{"compound": "Mo((CH3)3CN)2 adsorbed on Mo(321)", "method": "rev-vdW-DF2", "d_min(Mo_ads-Mo_surf) [Å]": 2.42, "shortest adsorbate-to-substrate N–Mo bond distance [Å]": 2.10, "d_max(C-C) within the adsorbate [Å]": 1.54, "longest Mo–N bond in the adsorbed species [Å]": 2.08, "C-N bond length of the adsorbed species [Å]": 1.50}
{"compound": "MoN adsorbed on the Mo/N-terminated (001) surface of β-Mo2N", "method": "rev-vdW-DF2", "d_min(Mo_ads-Mo_surf) [Å]": 2.43, "shortest adsorbate-to-substrate N–Mo bond distance [Å]": 2.08, "Mo-N bond length of the adsorbed species [Å]": 1.82}
{"compound": "Mo((CH3)3CN)(N(CH3)2) adsorbed on Si-terminated Mo3Si(110)", "method": "rev-vdW-DF2", "d_min(Mo_ads-Mo_surf) [Å]": 2.43, "shortest adsorbate-to-substrate Mo–Si bond distance [Å]": 2.59, "shortest adsorbate-to-substrate N–Si bond distance [Å]": 1.80, "d_max(C-C) within the adsorbate [Å]": 1.54, "longest Mo–N bond in the adsorbed species [Å]": 2.20, "longest C–N bond in the adsorbed species [Å]": 1.49}